## HgAgSe2 (R-3m), type: chalcopyrite
the RPA on a second structure type (on r2SCAN's orbitals) results
relative energy of the chalcopyrite form by the RPA: 50 meV per atom
absolute RPA energy difference from the chalcopyrite form: 50 meV per atom

## NbNaN2 (R-3m), type: chalcopyrite
the RPA on a second structure type (on r2SCAN's orbitals) results
relative energy of the chalcopyrite form by the RPA: 79 meV per atom
absolute RPA energy difference from the chalcopyrite form: 79 meV per atom